First-principles data

Formula  Symmetry  Case  Functional  Remark  Result
nickel monoaluminide  Pm$\bar{3}$m  (111) biaxial tension, equal in-plane strains, zero out-of-plane normal stress  r²SCAN  -  lowest phonon frequency at 6% biaxial strain (small-supercell wavevectors, translational modes excluded, negative if imaginary) 1.71 THz; lowest phonon frequency at 8% biaxial strain (small-supercell wavevectors, translational modes excluded, negative if imaginary) 0.43 THz
copper  Fm$\bar{3}$m  (110) biaxial tension, equal in-plane strains, zero out-of-plane normal stress  r²SCAN  -  lowest phonon frequency at 6% biaxial strain (small-supercell wavevectors, translational modes excluded, negative if imaginary) 2.48 THz
aluminum  Fm$\bar{3}$m  uniaxial deformation normal to the (110) planes, Poisson effect suppressed  r²SCAN  past the first instability in r2SCAN  min. phonon freq. (18% tensile strain, small-supercell q-points, excl. Γ acoustic modes, imaginary if < 0) -1.00 THz; min. phonon freq. (21% tensile strain, small-supercell q-points, excl. Γ acoustic modes, imaginary if < 0) -1.25 THz
silicon nitride  P6$_{3}$/m  beta-Si$_{3}$N$_{4}$ lattice, one-dimensional strain perpendicular to the (10$\bar{1}$0) planes, laterally clamped  r²SCAN  -  min. phonon freq. (18% tensile strain, small-supercell q-points, excl. Γ acoustic modes, imaginary if < 0) 5.05 THz
titanium nitride  Fm$\bar{3}$m  compressive loading in the [110] direction, uniaxial stress state  r²SCAN  past the first instability in r2SCAN  lowest vibrational frequency of a small supercell strained 20% in compression (rigid translations removed, imaginary shown as negative) -1.50 THz; lowest vibrational frequency of a small supercell strained 22% in compression (rigid translations removed, imaginary shown as negative) -2.56 THz
Ru  P63/mmc  under a constant hydrostatic tension of 2 GPa, in tension along [2-1-10], other stresses relaxed, stress and strain counted from the hydrostatic state  r²SCAN  -  min. phonon freq. (10% tensile strain, small-supercell q-points, excl. Γ acoustic modes, imaginary if < 0) 1.35 THz